Computed values

[rev-vdW-DF2] Cu₂S₂Se₂W (space group #42) (remark: doubtful: it includes the strain energy of another functional's geometry): formation energy per atom = -0.4 eV atom⁻¹
[PBE+D3(BJ)] Hf₃SSe₃Te₄Zr (space group #8): formation energy per atom = -1.1 eV atom⁻¹
[PET-OMat-S (machine-learned potential)] Fe₂MoTi (space group #123): formation energy per atom = -0.1 eV atom⁻¹
[DFT-PBEsol] LiNaNbS₆Ta (space group #146): formation energy per atom = -1.0 eV atom⁻¹
[DFT-PBEsol] polar orthorhombic hafnium oxide (space group #29): formation energy per atom = -3.6 eV atom⁻¹; vs measured: HfO2 (phase not stated): formation enthalpy -1094 kJ/mol
[PBE+rVV10L] Na4Bi3SbSe8 (space group R-3m) (remark: doubtful: it includes the strain energy of another functional's geometry): formation energy per atom = -0.7 eV atom⁻¹
[DFT-PBEsol] Al₂MgO₈Sc₂Zn (space group #44) (remark: doubtful: it includes the strain energy of another functional's geometry): formation energy per atom = -3.0 eV atom⁻¹
[PET-MAD-S 1.6 (machine-learned potential)] GeSe₂Sn (space group #31) (remark: doubtful: it includes the strain energy of another functional's geometry): formation energy per atom = -0.3 eV atom⁻¹
[DFT-PBEsol] CdPb₃Se₅Sn₂Te (space group #65): formation energy per atom = -0.4 eV atom⁻¹
[DFT-PBE] zinc-blende ZnS (space group #216): formation energy per atom = -0.8 eV atom⁻¹; vs measured: formation enthalpy -205.98 kJ/mol (298 K, more stable of two crystalline forms)
[DFT-PBEsol] AuPt (space group #166) (remark: doubtful: it includes the strain energy of another functional's geometry): formation energy per atom = 0.1 eV atom⁻¹
[DFT-PBE] CaGeO₂SnSr₅ (space group #38) (remark: doubtful: it includes the strain energy of another functional's geometry): formation energy per atom = -1.4 eV atom⁻¹
[DFT-PBEsol] Al₅As₄Sb (space group #119): formation energy per atom = -0.3 eV atom⁻¹
[RPBE] MoO₈TiV₂ (space group #2) (remark: doubtful: it includes the strain energy of another functional's geometry): formation energy per atom = -2.2 eV atom⁻¹
[rVV10] rhombohedral boron nitride, atomically thin sheet, 1 layer thick (remark: doubtful: it includes the strain energy of another functional's geometry): formation energy per atom = -1.3 eV atom⁻¹
[MS2] Al₃As₂BSb₂ (space group #38) (remark: doubtful: it includes the strain energy of another functional's geometry): formation energy per atom = -0.1 eV atom⁻¹